At the HISS level, the complex formed by a missing O atom and a substitutional Sn impurity at the Si site in alpha-quartz silica (N↑ − N↓ equivalent to 0 μB at q = +2 and 1 μB at q = +1) (remark: it has rearranged away from the named sites; one charge is never the lowest (negative U); an unsure charge correction; this method missed its lab check) shows a transition level above valence band (+2/+1) of 2.71 eV and a transition level below conduction band (+2/+1) of 6.27 eV.